Simulation summary

With harmonic transition-state theory on optB88-vdW//rev-vdW-DF2, we obtain for the reaction Cu(P(CH3)3)(Cp)* → Cu(cyclo[CCHCHCHCH])(P(CH3)3)* + H* on Al/Cu-terminated η2-CuAl(001) (axes b < c < a) (remark: the same calculation in rev-vdW-DF2 missed its lab check on barriers) a 200 °C forward rate constant, log10(k/s⁻¹) of 3.0, a 300 °C forward rate constant, log10(k/s⁻¹) of 4.8, a 400 °C forward rate constant, log10(k/s⁻¹) of 6.1, a base-10 logarithm of the per-site reverse rate constant in s⁻¹ at 300 °C and unit coverages of -1.0 and a log10 of the reactive sticking coefficient at 300 °C of 0.0.
With harmonic transition-state theory on RPBE//rev-vdW-DF2, we obtain for the SiH<sub>3</sub>–Cl bond-breaking step SiH<sub>3</sub>Cl* → SiH<sub>3</sub>* + Cl* on Si-terminated CoSi<sub>2</sub>(111) with 3.4 acac nm⁻² preadsorbed (1.49 nm² cell, acac: acetylacetonate) (remark: the layer has a lower arrangement that the search missed; the surface itself rearranges; the layer rearranges into a higher form than its reference, and a lower one may exist; only an estimate, as no saddle converged; the reactant is unbound in this method, so this means little) a 200 °C forward rate constant, log10(k/s⁻¹) of -5.7, a 300 °C forward rate constant, log10(k/s⁻¹) of -2.8 and a 400 °C forward rate constant, log10(k/s⁻¹) of -0.8.
With harmonic transition-state theory on optB88-vdW//rev-vdW-DF2, we obtain for the reaction Ru(CH3)Cp(CO)2* → Ru(CH3)Cp(CO)* + CO* on Ru(0001) precovered with 7.5 NH per nm² (1.59 nm² cell) (remark: the same calculation in rev-vdW-DF2 missed its lab check on clean surfaces' barriers; the layer has a lower arrangement that the search missed; may be too fast, as any rise to the separated fragments isn't counted) a 200 °C forward rate constant, log10(k/s⁻¹) of 11.2, a 300 °C forward rate constant, log10(k/s⁻¹) of 11.5, a 400 °C forward rate constant, log10(k/s⁻¹) of 11.7 and a log10 of the reactive sticking coefficient at 300 °C, neglecting site blocking by the layer of 0.0.
With harmonic transition-state theory on r2SCAN+rVV10//rev-vdW-DF2, we obtain for the bond scission of adsorbed CHCHCHCHCH that gives CHCHCCHCH* and H* on rhodium (100) (remark: the same calculation in rev-vdW-DF2 missed its lab check on barriers) a 200 °C forward rate constant, log10(k/s⁻¹) of 12.5, a 300 °C forward rate constant, log10(k/s⁻¹) of 12.6, a 400 °C forward rate constant, log10(k/s⁻¹) of 12.7 and a base-10 logarithm of the per-site reverse rate constant in s⁻¹ at 300 °C and unit coverages of 7.4.
With harmonic transition-state theory on optB88-vdW//rev-vdW-DF2, we obtain for the reaction Al(N(CH3)2)F* → AlF* + N(CH3)2* on Al/Ru-terminated RuAl(110) (remark: the same calculation in rev-vdW-DF2 missed its lab check on barriers) a 200 °C forward rate constant, log10(k/s⁻¹) of 7.5, a 300 °C forward rate constant, log10(k/s⁻¹) of 8.3, a 400 °C forward rate constant, log10(k/s⁻¹) of 8.9 and a base-10 logarithm of the per-site reverse rate constant in s⁻¹ at 300 °C and unit coverages of 10.7.
Calculations on the reaction Ni(CH2CHCH2)(Cp)* + H* → Ni(CH2CHCH2)* + CpH* on Al-terminated Ni2Al3(10-11) with harmonic transition-state theory on rev-vdW-DF2 (remark: this method missed its lab check on barriers; the path may rise further; only an estimate, as no saddle converged) yield a log10(k<sub>f</sub>/s⁻¹) at 200 °C, per site at unit coverages of 7.6, a log10(k<sub>f</sub>/s⁻¹) at 300 °C, per site at unit coverages of 8.3, a log10(k<sub>f</sub>/s⁻¹) at 400 °C, per site at unit coverages of 8.8 and a base-10 logarithm of the per-site reverse rate constant in s⁻¹ at 300 °C and unit coverages of -13.5.
With harmonic transition-state theory on optB88-vdW//rev-vdW-DF2, we obtain for the reaction IrCl(CO)3* + H* → Ir(CO)3* + HCl* on Si-terminated IrSi(011) (axes b < a < c) precovered with 10.2 H per nm² (1.57 nm² cell) (remark: the same calculation in rev-vdW-DF2 missed its lab check on clean surfaces' barriers; the layer rearranges into a higher form than its reference, and a lower one may exist; only an estimate, as no saddle converged; may be too fast, as any rise to the separated fragments isn't counted) a log10(k<sub>f</sub>/s⁻¹) at 200 °C, per site at unit coverages of -2.1, a log10(k<sub>f</sub>/s⁻¹) at 300 °C, per site at unit coverages of 0.6 and a log10(k<sub>f</sub>/s⁻¹) at 400 °C, per site at unit coverages of 2.5.
Calculations on the bond scission of adsorbed CH<sub>3</sub>CH<sub>2</sub>CH<sub>2</sub>CH that gives CH<sub>3</sub>CH<sub>2</sub>CH<sub>2</sub>C* and H* on platinum (111) with harmonic transition-state theory on rev-vdW-DF2 (remark: this method missed its lab check on barriers) yield a 200 °C forward rate constant, log10(k/s⁻¹) of 11.3, a 300 °C forward rate constant, log10(k/s⁻¹) of 11.5, a 400 °C forward rate constant, log10(k/s⁻¹) of 11.7 and a base-10 logarithm of the per-site reverse rate constant in s⁻¹ at 300 °C and unit coverages of 3.6.
Calculations on the dissociation of adsorbed CH<sub>2</sub>CH(CH<sub>2</sub>)NC(CH<sub>3</sub>)NC(CH<sub>2</sub>)CH<sub>2</sub> into adsorbed CH<sub>3</sub>CNCH(CH<sub>2</sub>)CH<sub>2</sub> and CH<sub>2</sub>C(CH<sub>2</sub>)N on the Al-terminated NiAl(100) surface with harmonic transition-state theory on optB88-vdW//rev-vdW-DF2 (remark: the same calculation in rev-vdW-DF2 missed its lab check on barriers) yield a 200 °C forward rate constant, log10(k/s⁻¹) of 3.6, a 300 °C forward rate constant, log10(k/s⁻¹) of 5.2, a 400 °C forward rate constant, log10(k/s⁻¹) of 6.3 and a base-10 logarithm of the per-site reverse rate constant in s⁻¹ at 300 °C and unit coverages of -3.4.
With harmonic transition-state theory on rev-vdW-DF2, we obtain for the reaction cyclo[C(CH3)N(CH3)SiH2N(CH3)]* → SiH2N(C(CH3)(NCH3))(CH3)* on Ni/Si-terminated NiSi(010) (axes b < a < c) (remark: this method missed its lab check on barriers) a 200 °C forward rate constant, log10(k/s⁻¹) of 8.7, a 300 °C forward rate constant, log10(k/s⁻¹) of 9.5, a 400 °C forward rate constant, log10(k/s⁻¹) of 10.1 and a decadic logarithm of the backward rate coefficient in s⁻¹ at 300 °C of 8.7.
With harmonic transition-state theory on optB88-vdW//rev-vdW-DF2, we obtain for the reaction Ta(NH2)(Cp)* → TaCp(NH)* + H* on N-terminated ε-TaN(10-11) (remark: the same calculation in rev-vdW-DF2 missed its lab check on barriers; the barrier may be too low, as DFT didn't follow the whole path) a 200 °C forward rate constant, log10(k/s⁻¹) of 9.3, a 300 °C forward rate constant, log10(k/s⁻¹) of 9.9, a 400 °C forward rate constant, log10(k/s⁻¹) of 10.4 and a base-10 logarithm of the per-site reverse rate constant in s⁻¹ at 300 °C and unit coverages of -0.5.
With harmonic transition-state theory on r2SCAN+rVV10//rev-vdW-DF2, we obtain for MoO<sub>2</sub>Cl<sub>2</sub>(ads) → MoOCl<sub>2</sub>(ads) + O(ads) on Mo(110) at a C<sub>2</sub>H<sub>5</sub> precoverage of 3.6 nm⁻² (simulation cell of 1.12 nm² in the surface plane) (remark: the same calculation in rev-vdW-DF2 missed its lab check on clean surfaces' barriers; the layer rearranges into a higher form than its reference, and a lower one may exist; it may split as it lands; may be too fast, as any rise to the separated fragments isn't counted) a 200 °C forward rate constant, log10(k/s⁻¹) of 11.6, a 300 °C forward rate constant, log10(k/s⁻¹) of 11.8 and a 400 °C forward rate constant, log10(k/s⁻¹) of 11.9.
Calculations on the reaction CO* → C* + O* on Al/Co-terminated CoAl(110) precovered with 6.6 O per nm² (simulation cell of 0.91 nm² in the surface plane) with harmonic transition-state theory on RPBE//rev-vdW-DF2 (remark: the program warned about an electronic state) yield a 200 °C forward rate constant, log10(k/s⁻¹) of -7.5, a 300 °C forward rate constant, log10(k/s⁻¹) of -4.1 and a 400 °C forward rate constant, log10(k/s⁻¹) of -1.7.
Calculations on the dissociation of adsorbed Hf(NH<sub>3</sub>)F into adsorbed Hf(NH<sub>2</sub>)F and H on the Hf/N-terminated HfN(100) surface with harmonic transition-state theory on r2SCAN+rVV10//rev-vdW-DF2 (remark: the same calculation in rev-vdW-DF2 missed its lab check on barriers; the barrier may be too low, as DFT didn't follow the whole path) yield a 200 °C forward rate constant, log10(k/s⁻¹) of 12.4, a 300 °C forward rate constant, log10(k/s⁻¹) of 12.4, a 400 °C forward rate constant, log10(k/s⁻¹) of 12.4 and a base-10 logarithm of the per-site reverse rate constant in s⁻¹ at 300 °C and unit coverages of -6.0.
With harmonic transition-state theory on RPBE//rev-vdW-DF2, we obtain for Br loss from MoO<sub>2</sub>Br<sub>2</sub>* to give MoO<sub>2</sub>Br* and Br* on the Si-terminated (112) facet of tetragonal-phase MoSi<sub>2</sub> already carrying 5.6 I adatoms per nm² (simulation cell of 1.24 nm² in the surface plane) (remark: the surface itself rearranges; the layer rearranges into a higher form than its reference, and a lower one may exist; the search may have missed a lower arrangement of the layer; may be too fast, as any rise to the separated fragments isn't counted; the reactant is unbound in this method, so this means little) a 200 °C forward rate constant, log10(k/s⁻¹) of 0.4, a 300 °C forward rate constant, log10(k/s⁻¹) of 2.6 and a 400 °C forward rate constant, log10(k/s⁻¹) of 4.1.
With harmonic transition-state theory on optB88-vdW//rev-vdW-DF2, we obtain for the reaction SiH4* + Cl* → SiH3* + HCl* on Ir(111) precovered with 7.8 Cl per nm² (1.03 nm² cell) (remark: the same calculation in rev-vdW-DF2 missed its lab check on clean surfaces' barriers; a pose with a barely broken bond is lower; an adsorbed state may be short-lived; only a state on top of the layer, and a chemisorbed one may have been missed; it may split as it lands; the search may have missed a lower arrangement of the layer; only an estimate, as no saddle converged) a log10(k<sub>f</sub>/s⁻¹) at 200 °C, per site at unit coverages of 13.0, a log10(k<sub>f</sub>/s⁻¹) at 300 °C, per site at unit coverages of 13.1 and a log10(k<sub>f</sub>/s⁻¹) at 400 °C, per site at unit coverages of 12.6.
Calculations on the SiH<sub>4</sub>* → SiH<sub>3</sub>* + H* reaction on CO-precovered (6.2 CO/nm²) RuSi(110) of CsCl type with Ru/Si termination (simulation cell of 0.97 nm² in the surface plane) with harmonic transition-state theory on RPBE//rev-vdW-DF2 (remark: it may split as it lands) yield a 200 °C forward rate constant, log10(k/s⁻¹) of 6.4, a 300 °C forward rate constant, log10(k/s⁻¹) of 7.6 and a 400 °C forward rate constant, log10(k/s⁻¹) of 8.4.
With harmonic transition-state theory on optB88-vdW//rev-vdW-DF2, we obtain for the dissociation of adsorbed SiH<sub>3</sub>SiH<sub>2</sub> into adsorbed SiH<sub>3</sub> and SiH<sub>2</sub> on the Si-terminated Mo<sub>5</sub>Si<sub>3</sub>(110) surface (remark: the same calculation in rev-vdW-DF2 missed its lab check on barriers) a 200 °C forward rate constant, log10(k/s⁻¹) of 8.2, a 300 °C forward rate constant, log10(k/s⁻¹) of 9.0 and a 400 °C forward rate constant, log10(k/s⁻¹) of 9.5.
Calculations on the reaction Sc(Me-amd)Cp2* → ScCp2* + Me-amd* on Al/Sc-terminated Al3Sc(111) precovered with 6.9 CH3 per nm² (2.03 nm² cell, Me-amd: N,N'-dimethylacetamidinate) with harmonic transition-state theory on r2SCAN+rVV10//rev-vdW-DF2 (remark: the same calculation in rev-vdW-DF2 missed its lab check on clean surfaces' barriers; the layer rearranges into a higher form than its reference, and a lower one may exist; DFT didn't follow the whole path; may be too fast, as any rise to the separated fragments isn't counted) yield a 200 °C forward rate constant, log10(k/s⁻¹) of -18.8, a 300 °C forward rate constant, log10(k/s⁻¹) of -13.7, a 400 °C forward rate constant, log10(k/s⁻¹) of -10.2 and a log10 of the reactive sticking coefficient at 300 °C, neglecting site blocking by the layer of -26.9.
Calculations on Al(N(CH<sub>3</sub>)<sub>2</sub>)2(ads) + CuCl(ads) → Al(N(CH<sub>3</sub>)<sub>2</sub>)2Cl(ads) + Cu(ads) on θ-CuAl<sub>2</sub>(101) with mixed Al/Cu termination with harmonic transition-state theory on rev-vdW-DF2 (remark: this method missed its lab check on barriers) yield a log10(k<sub>f</sub>/s⁻¹) at 200 °C, per site at unit coverages of 12.2, a log10(k<sub>f</sub>/s⁻¹) at 300 °C, per site at unit coverages of 12.5, a log10(k<sub>f</sub>/s⁻¹) at 400 °C, per site at unit coverages of 12.7 and a base-10 logarithm of the per-site reverse rate constant in s⁻¹ at 300 °C and unit coverages of 7.7.
Calculations on the reaction HfCpCl* → Hf(Cp)* + Cl* on Si-terminated HfSi(210) (axes b < c < a) with harmonic transition-state theory on optB88-vdW//rev-vdW-DF2 (remark: the same calculation in rev-vdW-DF2 missed its lab check on barriers) yield a 200 °C forward rate constant, log10(k/s⁻¹) of 0.2, a 300 °C forward rate constant, log10(k/s⁻¹) of 2.5 and a 400 °C forward rate constant, log10(k/s⁻¹) of 4.2.
With harmonic transition-state theory on RPBE//rev-vdW-DF2, we obtain for the TaSi<sub>2</sub>(10-12) surface reaction Si<sub>3</sub>H<sub>8</sub>* → SiH<sub>3</sub>SiHSiH<sub>3</sub>* + H* (Si-terminated slab, 11.8 at./nm² of preadsorbed Si) (simulation cell of 1.53 nm² in the surface plane) (remark: the reactant is unbound in this method, so this means little) a 200 °C forward rate constant, log10(k/s⁻¹) of 6.6, a 300 °C forward rate constant, log10(k/s⁻¹) of 7.5 and a 400 °C forward rate constant, log10(k/s⁻¹) of 8.1.
Calculations on the reaction SiBr2I* → SiBr2* + I* on Si/Ti-terminated C54-TiSi2(131) (axes a < b < c) with harmonic transition-state theory on rev-vdW-DF2 (remark: this method missed its lab check on barriers; a reactant or product has no intact minimum) yield a 200 °C forward rate constant, log10(k/s⁻¹) of 12.1, a 300 °C forward rate constant, log10(k/s⁻¹) of 12.2 and a 400 °C forward rate constant, log10(k/s⁻¹) of 12.2.
Calculations on Si<sub>2</sub>Cl<sub>6</sub>* splitting into 2 SiCl<sub>3</sub>* on Si-terminated NbSi<sub>2</sub>(10-12) precovered with 13.7 F per nm² (simulation cell of 1.53 nm² in the surface plane) with harmonic transition-state theory on r2SCAN+rVV10//rev-vdW-DF2 (remark: the same calculation in rev-vdW-DF2 missed its lab check on clean surfaces' barriers; the surface itself rearranges; the barrier may be too high, as the path starts above the reactants' lowest state; the layer rearranges into a higher form than its reference, and a lower one may exist; may include a further rebuilding of the surface; no saddle, and the path may rise further; may be too fast, as any rise to the separated fragments isn't counted) yield a 200 °C forward rate constant, log10(k/s⁻¹) of -23.4, a 300 °C forward rate constant, log10(k/s⁻¹) of -16.9 and a 400 °C forward rate constant, log10(k/s⁻¹) of -12.4.